When a Zn atom (bonded to 5 O at 1.93 to 2.22 Å) in In-Zn-O in the amorphous phase (In:Zn at. ratio 1:2) (defect-free, quenched sample 3) is calculated with r2SCAN with semicore states (remark: such values missed their lab check; a learned potential made the glass), the C_Q(⁶⁷Zn) is -30.4 MHz.

When a Zn atom (bonded to 4 O; to 5 O without the defect; 2.79 Å from the defect) at an O vacancy (charge +2; the missing O was bonded to 1 In and 2 Zn; nearest metals In at 2.2 Å, Zn at 2.7 Å, Zn at 2.8 Å, Zn at 2.8 Å and Zn at 3.0 Å) in amorphous In-Ga-Zn oxide (In:Ga:Zn = 5:1:6) is calculated with r2SCAN (remark: such values missed their lab check; a learned potential made the glass; includes a lasting rearrangement of the glass; the sign means little, as η is near 1), the C_Q(⁶⁷Zn) is -26.9 MHz and the asymmetry parameter of the nuclear quadrupole interaction is 0.92.

When a Zn atom (bonded to 3 O and 1 H; to 4 O without the defect; 1.72 Å from the defect) at an O vacancy holding one H (charge -1; as H on metal; the missing O was bonded to 2 Ga and 1 Zn; nearest metals Ga at 1.4 Å, Ga at 1.6 Å, Zn at 1.7 Å, Zn at 3.2 Å and Zn at 3.3 Å) in Ga-Zn-O in the amorphous phase (Ga:Zn at. ratio 1:5) is calculated with LAK on r2SCAN geometries (remark: such values missed their lab check; a learned potential made the glass; it may ionize in a larger cell; metals trap two of the electrons, and in HSE06 such forms are almost never as stable as charge +1), the C_Q(⁶⁷Zn) is 21.7 MHz.

When a Zn atom (bonded to 4 O; 3.68 Å from the defect) at interstitial H (charge -1; as a hydroxyl; nearest metals Zn at 2.5 Å, Zn at 2.7 Å, In at 2.8 Å, In at 2.8 Å and In at 2.9 Å) in In-Zn-O in the amorphous phase (In:Zn at. ratio 5:1) is calculated with HSE06 on r2SCAN geometries (remark: such values missed their lab check; a learned potential made the glass; it may ionize in a larger cell; metals trap two of the electrons, and in HSE06 such forms are almost never as stable as charge +1), the C_Q(⁶⁷Zn) is 21.4 MHz.

We ran r2SCAN on a Zn atom (bonded to 4 O; 3.54 Å from the defect) at an O vacancy (charge 0; the missing O was bonded to 4 Zn; nearest metals Zn at 1.6 Å, Zn at 1.8 Å, Zn at 1.9 Å, Zn at 2.6 Å and Ga at 3.5 Å) in amorphous In-Ga-Zn oxide (In:Ga:Zn = 1:3:6) (remark: such values missed their lab check; a learned potential made the glass) and found that its C_Q(⁶⁷Zn) is 19.0 MHz and its asymmetry parameter of the nuclear quadrupole interaction is 0.41.

When a Zn atom (bonded to 3 O and 1 H; to 4 O without the defect; 1.93 Å from the defect) at interstitial H (charge -1; as H on metal; nearest metals Zn at 1.7 Å, Zn at 1.7 Å, Zn at 1.9 Å, Zn at 3.1 Å and Zn at 3.2 Å) in amorphous In-Zn oxide (In:Zn = 1:5) is calculated with r2SCAN (remark: such values missed their lab check; a learned potential made the glass; usually not the lowest form at this charge), the C_Q(⁶⁷Zn) is 16.6 MHz and the asymmetry parameter of the nuclear quadrupole interaction is 0.42.

We ran r2SCAN with semicore states on a Zn atom (bonded to 4 O at 1.93 to 2.03 Å) in amorphous Ga-Zn oxide (Ga:Zn = 1:1) (defect-free, quenched sample 6) (remark: such values missed their lab check; a learned potential made the glass) and found that its C_Q(⁶⁷Zn) is 25.9 MHz.

When a Zn atom (bonded to 5 O; 3.89 Å from the defect) at interstitial H (charge -1; as H on metal; nearest metals In at 1.9 Å, In at 2.2 Å, In at 2.7 Å, In at 2.8 Å and Ga at 2.9 Å) in amorphous In-Ga-Zn-O (In:Ga:Zn = 3:2:1) is calculated with HSE06 on r2SCAN geometries (remark: such values missed their lab check; a learned potential made the glass; usually not the lowest form at this charge), the C_Q(⁶⁷Zn) is -23.4 MHz.

We ran LAK on r2SCAN geometries on a Zn atom (bonded to 4 O; 2.98 Å from the defect) at an O vacancy holding one H (charge +1; as H on metal; the missing O was bonded to 1 In and 3 Zn; nearest metals Zn at 1.8 Å, Zn at 2.0 Å, In at 2.4 Å, Zn at 2.5 Å and Zn at 3.0 Å) in In-Zn-O in the amorphous phase (In:Zn at. ratio 1:3) (remark: such values missed their lab check; a learned potential made the glass) and found that its C_Q(⁶⁷Zn) is -18.0 MHz.

We ran HSE06 on r2SCAN geometries on a Zn atom (bonded to 4 O; 3.66 Å from the defect) at an O vacancy (charge +2; the missing O was bonded to 1 In, 1 Ga and 2 Zn; nearest metals Zn at 2.1 Å, Zn at 2.3 Å, In at 2.4 Å, Ga at 2.4 Å and Zn at 3.3 Å) in amorphous In-Ga-Zn oxide (In:Ga:Zn = 2:1:3) (remark: such values missed their lab check; a learned potential made the glass) and found that its C_Q(⁶⁷Zn) is 16.3 MHz.

We ran r2SCAN on a Zn atom (bonded to 5 O; to 4 O without the defect; 3.60 Å from the defect) at an O vacancy holding one H (charge -1; as H on metal; the missing O was bonded to 2 In and 2 Zn; nearest metals Zn at 1.7 Å, Zn at 2.0 Å, In at 2.1 Å, In at 2.1 Å and In at 3.1 Å) in amorphous In-Ga-Zn oxide (In:Ga:Zn = 1:1:2) (remark: such values missed their lab check; a learned potential made the glass; it may ionize in a larger cell; metals trap two of the electrons, and in HSE06 such forms are almost never as stable as charge +1) and found that its C_Q(⁶⁷Zn) is -15.7 MHz and its asymmetry parameter of the nuclear quadrupole interaction is 0.74.

We ran HSE06 on r2SCAN geometries on a Zn atom (bonded to 4 O; 2.82 Å from the defect) at interstitial H (charge +1; as a hydroxyl; nearest metals Zn at 2.6 Å, In at 2.6 Å, Ga at 2.6 Å, In at 2.7 Å and Zn at 2.8 Å) in InGaZnO<sub>4</sub> in the amorphous state (remark: such values missed their lab check; a learned potential made the glass; includes a lasting rearrangement of the glass) and found that its C_Q(⁶⁷Zn) is 24.4 MHz.